TlPaTeO6 in #163 was studied in r2SCAN + SOC, where its band gap Eg including spin-orbit coupling (r2SCAN) equals 2.56 eV.
Li4Pt3O8 in R-3m was studied in r2SCAN + SOC, where its band gap Eg including spin-orbit coupling (r2SCAN) equals 1.75 eV.
Within r2SCAN + SOC, ZnGeN2 in I-42d is found to have a band gap Eg including spin-orbit coupling (r2SCAN) of 2.04 eV. Experimentally, ZnGeN2 (Pna21) has a band gap of 3.2 eV.
Within r2SCAN + SOC, Na3InAs2 in #14 is found to have a band gap Eg including spin-orbit coupling (r2SCAN) of 0.63 eV.
Nb3SIBr3Cl3 in P3m1 was studied in r2SCAN + SOC, where its band gap Eg including spin-orbit coupling (r2SCAN) equals 1.00 eV.
C13H10N2O3 in #2 was studied in r2SCAN + SOC, where its band gap Eg including spin-orbit coupling (r2SCAN) equals 1.99 eV.
NaAl2O2(PO4) in #15 was studied in r2SCAN + SOC, where its band gap Eg including spin-orbit coupling (r2SCAN) equals 5.31 eV.
Within r2SCAN + SOC, LaAc2NpO8 in #10 is found to have a band gap Eg including spin-orbit coupling (r2SCAN) of 0.78 eV.
Within r2SCAN + SOC, CsAgO in #139 is found to have a band gap Eg including spin-orbit coupling (r2SCAN) of 1.84 eV.
Within r2SCAN + SOC, Na2LiCdBr5 in #36 is found to have a band gap Eg including spin-orbit coupling (r2SCAN) of 3.51 eV.
C18H24N2O4 in #2 was studied in r2SCAN + SOC, where its band gap Eg including spin-orbit coupling (r2SCAN) equals 4.17 eV.
CsLiTiBr6 in #149 was studied in r2SCAN + SOC, where its band gap Eg including spin-orbit coupling (r2SCAN) equals 1.82 eV.
Within r2SCAN + SOC, CaBi2Se4 in #166 is found to have a band gap Eg including spin-orbit coupling (r2SCAN) of 0.40 eV.
Within r2SCAN + SOC, Ga3O3N in R-3m is found to have a band gap Eg including spin-orbit coupling (r2SCAN) of 2.46 eV.
Within r2SCAN + SOC, LiBiHgF6 in P-31c is found to have a band gap Eg including spin-orbit coupling (r2SCAN) of 3.05 eV.
Within r2SCAN + SOC, Li3Sc3ZrSe8 in #166 is found to have a band gap Eg including spin-orbit coupling (r2SCAN) of 1.05 eV.
RbKZrF6 in #163 was studied in r2SCAN + SOC, where its band gap Eg including spin-orbit coupling (r2SCAN) equals 7.70 eV.
Within r2SCAN + SOC, RbLaCdSe3 in Cmcm is found to have a band gap Eg including spin-orbit coupling (r2SCAN) of 2.41 eV.
C6H12PON3 in #160 was studied in r2SCAN + SOC, where its band gap Eg including spin-orbit coupling (r2SCAN) equals 4.42 eV.
Within r2SCAN + SOC, NaBa4B3N6 in #229 is found to have a band gap Eg including spin-orbit coupling (r2SCAN) of 2.51 eV.
AgCd2InS4 in #121 was studied in r2SCAN + SOC, where its band gap Eg including spin-orbit coupling (r2SCAN) equals 1.12 eV.
antiperovskite Mg3BiN was studied in r2SCAN + SOC, where its band gap Eg including spin-orbit coupling (r2SCAN) equals 0.71 eV.
Rb2Y2SnO6 in #12 was studied in r2SCAN + SOC, where its band gap Eg including spin-orbit coupling (r2SCAN) equals 3.74 eV.
Within r2SCAN + SOC, LaLuO3 in #148 is found to have a band gap Eg including spin-orbit coupling (r2SCAN) of 4.22 eV. Measurements on LaLuO3 (perovskite, Pnma) find an optical gap of 5.6 eV.